First-principles data

Formula & System & Functional & Remark & Result \\
\hline
a free-standing (110) film of 5 cation layers cut from polar orthorhombic (Pmn21) HfO2 & indexed on a 3.4 × 5.1 × 3.8 Å cell, with 2 × (O replaced by 2 F) on each face per 47 Å² cell & PBEsol on r2SCAN+rVV10 geometries & not checked against measurements & surface energy (mean of both faces, relative to the crystal and free HF and H2O at 0 K) -0.14 J/m2; energy relative to the bulk monoclinic (P21/c) phase and free HF and H2O at 0 K 73.2 meV per cation; energy of the crystal that it was cut from relative to the bulk monoclinic (P21/c) phase 115.1 meV per cation; energy change from the bare film (per O replaced by 2 F, taking up HF and giving off H2O, negative if favorable) -2.155 eV; magnitude of the difference between its faces' vacuum levels 0.00 eV \\
a free-standing (001) film of 3 cation layers cut from polar orthorhombic (Pca21) ZrO2 & polar axis c, with 1 × (F⁻ added on the positive face and O replaced by F on the negative face) per 27 Å² cell & HSE06 on r2SCAN+rVV10 geometries & not checked against measurements & surface energy (mean of both faces, relative to the crystal and free HF and H2O at 0 K) 0.93 J/m2; energy relative to the bulk monoclinic (P21/c) phase and free HF and H2O at 0 K 579.5 meV per cation; energy of the crystal that it was cut from relative to the bulk monoclinic (P21/c) phase 62.7 meV per cation; vacuum level at the polarization's positive face minus that at its negative face -1.43 eV \\
free-standing Hf$_{0.5}$Zr$_{0.5}$O$_{2}$ slab (parent phase: polar orthorhombic Pca21, orientation: (100), cation layers: 6) & polar c axis, alternating Hf and Zr planes, under -3% biaxial strain, clean surfaces & r2SCAN on r2SCAN+rVV10 geometries & not checked against measurements & surface energy (mean of both faces, relative to the equally strained crystal) 1.66 J/m2; energy relative to the bulk monoclinic (P21/c) phase without strain 561.6 meV per cation; energy of the equally strained crystal that it was cut from relative to the bulk monoclinic (P21/c) phase without strain 148.0 meV per cation; vacuum level at the polarization's positive face minus that at its negative face -0.18 eV \\